First-principles data

compound & functional & remark & result \\
\hline
LaAlO$_{3}$(01$\bar{1}$2) (R$\bar{3}$c)/CaWO$_{4}$(001) (I4$_{1}$/a) interface & r2SCAN+rVV10 & - & shortest interatomic distance across the interface 2.24 angstrom \\
P63/mmc SrCuAs(10-10) on P-4m2 InGaP2(100) [zincblende (110)] & r2SCAN+rVV10 with HSE06 band edges & - & valence band step from InGaP$_{2}$ to SrCuAs 1.05 eV; conduction band step from InGaP$_{2}$ to SrCuAs -0.203 eV \\
NdTe(100) (Fm$\bar{3}$m)/MoS$_{2}$(0001) (P6$_{3}$/mmc) interface & r2SCAN+rVV10 & this method failed a lab check: work of separation & work of separation per unit area 0.637 J/m2 \\
Bi$_{12}$SiO$_{20}$(100) (I23)/B(01$\bar{1}$2) (R$\bar{3}$m) interface, lattice match 2 & r2SCAN+rVV10 & - & work of separation per unit area 2.91 J/m2; shortest interatomic distance across the interface 1.42 angstrom; interfacial dipole shift -1.23 eV \\
F-43m BP(110) on Cmce BaSiN2(010) & r2SCAN+rVV10 & - & work of separation per unit area 0.697 J/m2; shortest interatomic distance across the interface 3.43 angstrom; interfacial dipole shift 2.99 eV \\
Cmcm HfGe2(010) on Pm-3m Cu3Au(100) & r2SCAN+rVV10 & - & work of separation per unit area 3.44 J/m2; shortest interatomic distance across the interface 2.56 angstrom; Φ(HfGe$_{2}$) − Φ(Cu$_{3}$Au) -0.742 eV \\
R-3m B6O(0001) on P2/c InNbO4(010) & r2SCAN+rVV10 with HSE06 band edges & - & valence band step from InNbO$_{4}$ to B$_{6}$O 1.71 eV; conduction band step from InNbO$_{4}$ to B$_{6}$O -0.360 eV \\
P-43m Cu3NbS4(110) on F-43m CdTe(110) & r2SCAN+rVV10 with HSE06 band edges & - & valence band step from CdTe to Cu$_{3}$NbS$_{4}$ -0.358 eV; conduction band step from CdTe to Cu$_{3}$NbS$_{4}$ 0.929 eV \\
ML WSi$_{2}$N$_{4}$ contacted by 1T-TaS$_{2}$ & r2SCAN+rVV10 & - & work of separation without relaxation 0.314 J/m2; interlayer distance 3.25 angstrom; work function Φ of the contact 5.19 eV; E$_{vac}$(with sheet) − E$_{vac}$(without sheet) -0.162 eV \\
NiAl(110) (Pm$\bar{3}$m)/Ag$_{5}$SbS$_{4}$(010) (Cmc2$_{1}$) interface & r2SCAN+rVV10 & this method failed a lab check: work of separation & work of separation per unit area 1.68 J/m2 \\
Tc3Zr on amorphous Al2O3 & r2SCAN meta-GGA & a learned potential made the glass & Φ$_{m}$,vac (separated metal slab) 3.86 eV; ideal work of separation with unrelaxed surfaces 2.58 J/m2 \\
Ga$_{2}$O$_{3}$(0001) (R$\bar{3}$c)/HfSe$_{2}$(0001) (P$\bar{3}$m1) stack & r2SCAN+rVV10 with HSE06 band edges & - & valence band step from HfSe$_{2}$ to Ga$_{2}$O$_{3}$ -1.38 eV; conduction band step from HfSe$_{2}$ to Ga$_{2}$O$_{3}$ 2.26 eV \\